First-principles data

According to hybrid DFT (HSE06), MgCu2HfTe4 (I-42m, No. 121) has a computed smallest direct gap of 1.895 eV.

At the PET-OMat-S (machine-learned potential) level, CrMo2SiN2 (P4mm, No. 99) (remark: without LO-TO splitting) shows an ω_max(Γ) of 578 cm-1.

According to hybrid DFT (HSE06), WAlO4 (C2/m, No. 12) (+2.4% biaxial strain in (001), no Poisson relaxation) has a computed smallest direct gap of 2.358 eV, an elastic strain energy of 20.55 meV atom⁻¹ and a mean biaxial stress (tension positive) of 13.70 GPa.

According to AK13, zirconium orthogermanate (ZrGeO4) (P4/nbm, No. 125) (+2% biaxial strain in (001), no Poisson relaxation) has a computed band gap of 4.04 eV.

According to DFT-PBEsol, Sc6Ru4CuAu (I4/mmm, No. 139) (sheared by +1.5% between the [100] and [001] axes) has a mean density of states in a window of roughly ±0.4 eV centred on E_F of 0.492 states/eV per atom, an elastic strain energy of 0.655 meV atom⁻¹ and a shearing stress of 0.835 GPa.

At the DFT-PBEsol level, KRuO3 (P21/c, No. 14) (under biaxial strain of +1% in the (001) plane) shows a mean biaxial stress (tension positive) of 0.596 GPa.

At the DFT (r2SCAN) level, Li3NbS2Se2 (Cc, No. 9) (Cc ordering, 67% unlike pairs) (remark: doubtful: a label or description may not fit the structure that was computed) shows a total-energy difference E − E(ordered Cmm2) of 0.998 meV atom⁻¹.

At the DFT-PBEsol level, Cs4Au2BiP (Amm2, No. 38) shows a lowest zone-center optical phonon frequency (negative if imaginary) of 23.57 cm-1.

According to DFT (r2SCAN), ScAuSnS3 (Cmcm, No. 63) (at the lattice parameters of YAuSnS3) (remark: doubtful) has a conduction-band effective mass of 0.53 m₀.

According to r²SCAN+D3(BJ), TaW2S2Se4 (P3m1, No. 156) has a lattice parameter along the a axis of 3.306 angstrom, a c of 19.64 angstrom, a ρ_calc of 8.296 g/cm3, a nearest-neighbor distance averaged over all atoms of 2.507 angstrom, a shortest S nearest-neighbour distance of 2.461 angstrom and a maximum distance from S to its first-shell neighbors of 2.463 angstrom.

At the r²SCAN-L level, CaPt2ZnGe (P4/nmm, No. 129) shows a mean density of states in a window of roughly ±0.2 eV centred on E_F of 0.472 states/eV per atom.

According to HSE12s+SOC, Ni5SnP (P4/mmm, No. 123) has a cell volume per atom of 11.9 Å³/atom.

According to DFT-PBEsol, Ti4CoO8 (C2/m, No. 12) has a cell volume per atom of 10.7 Å³/atom.

At the PET-MAD-S 1.6+D3(BJ) (machine-learned potential) level, SiI3At (Pmn21, No. 31) shows a formation enthalpy of -0.61 eV atom⁻¹.

According to PBEsol+DMFT, CoNiCu2 (P-6m2) has a maximum dynamically screened moment of a d shell in the paramagnetic state of 1.008 μB, a largest instantaneous d-electron local moment of 1.646 μB and a QP mass enhancement of 2.603.

At the GW (G0W0 from r²SCAN) level, In3GaSe4 (R3m) (+1% biaxial strain in the (0001) plane) shows a computed band gap of 1.15 eV.

According to HSEsol, Pb2Hg2SeTe3 (P-4m2, No. 115) (remark: doubtful) has a conduction-band effective mass of 0.88 m₀.

At the revTPSS level, MgCd2HgS4 (I-42m, No. 121) (-0.8% strain applied along the [100] axis) shows a direction-averaged hole mass m_h (harmonic mean) of 0.378 m₀ and a median photon energy hν for optical transitions of 5.667 eV.

At the TM level, ScNbMnFe (P42/mmc, No. 131) shows a magnetic moment per atom of 0.06 Bohr magnetons per atom.

According to hybrid DFT (HSE06), V3MoC4 (P4/mmm, No. 123) has a lowest zone-center optical phonon frequency (negative if imaginary) of 161.9 cm-1.

At the MACE-MPA-0 (machine-learned potential) level, WAs (P4/nmm, No. 129) shows a C44 of 126.1 GPa, a ν_VRH of 0.276, a longitudinal acoustic velocity (polycrystalline average) of 5.267 km/s, a transverse elastic wave velocity in the polycrystal of 2.930 km/s and a Debye temperature (elastic) of 388.1 K.

At the SevenNet-l3i5 (machine-learned potential) level, SrCaCuN (Cmcm, No. 63) shows a cell volume per atom of 22.0 Å³/atom.

At the optPBE-vdW level, Co3Zn2Sn (P-3m1) shows a mean density of states in a window of roughly ±0.2 eV centred on E_F of 0.498 states/eV per atom.

According to rMGGAC, Ba2MnNbO6 (Fm-3m, No. 225) (FM state) has a mean density of states in a window of roughly ±0.4 eV centred on E_F of 0.162 states/eV per atom, a spin polarization P close to the Fermi level of 100 % and a largest atomic spin magnetic moment of 3.848 μB.

At the HSE12 level, Hf2ZnAl (Pmmm) (remark: without LO-TO splitting) shows an ω_max(Γ) of 281 cm-1.

At the HSE06+D3(BJ) level, C2H6Cl5TaS (Cmc21, No. 36) shows a computed band gap of 3.56 eV.

According to HSE03, Ba3FeSb2O6 (P-3m1, No. 164) has a computed band gap of 0.00 eV.

At the DFT-PBEsol level, Mn4NiAl5 (P4/mmm, No. 123) shows a cell volume per atom of 12.5 Å³/atom.

According to DFT-PBEsol, Ir3Te4 (R-3m, No. 166) (under biaxial strain of -1.6% in the (11-20) plane) has a cell volume per atom of 22.3 Å³/atom.

At the r²SCAN+rVV10 level, NiPdIn2 (Pmm2, No. 25) (under biaxial strain of -1% in the (001) plane) shows a cell volume per atom of 15.9 Å³/atom.

According to DFT (r2SCAN), V6RuCo (Pm-3, No. 200) (-1% strain applied along the [001] axis) has a cell volume per atom of 12.8 Å³/atom.

According to DFT (r2SCAN), Ag2BrI (P4/mmm, No. 123) (at the lattice parameters of Na2BrI) has a computed smallest direct gap of 2.628 eV.